DFT results

At the r²SCAN + one-dimensional multiphonon theory with HSE06 coupling level, N on O's site next to interstitial H in bixbyite In2O3 (Ia-3) (net spin 1 μB at charge +1 and 0 μB at charge 0, in a metastable form at charge 0) (remark: one charge is never the lowest (negative U); other routes probably dominate; such values missed their lab check badly, and real capture can be far faster) shows an electron-capture cross section of the +1 charge state at 300 K, direct multiphonon process of 3.8e-17 cm².
According to DD-r²SCAN + one-dimensional multiphonon theory with HSE06 coupling, vanadium (V, which isn't a vacancy) on Si's site next to a vacancy of C in 4H-SiC (P63mc) (on the hexagonal site of C and the hexagonal site of Si, net spin 1 μB at charge +2 and 2 μB at charge +1, in a metastable form at charge +2) (remark: such values missed their lab check badly, and real capture can be far faster) has a hole-capture cross section of the +1 charge state at 300 K, direct multiphonon process of 6.7e-18 cm².